DFT results

Formula & System & Theory & Remark & Co 2p3/2 core-level binding energy relative to EF (calibrated against one experimental peak) [eV] \\
\hline
bare Co(0001) surface & surface Co atom (bonded to 9 Co, and to Co of the adsorbate; 0.1 Å below the adsorbate-free surface's top heavy atom; one of 2 alike) beside intact adsorbed CoCp2, at a coverage of 1.19/nm² & r2SCAN ΔSCF on r2SCAN+rVV10 geometries & its lab check passed, but had no case like this; partly dissociated, with a bond stretched by over 18%; its calibration, in a metal, may not carry over; at best metastable, as a reacted form is lower; about the mean of a spin-split line & 778.51 \\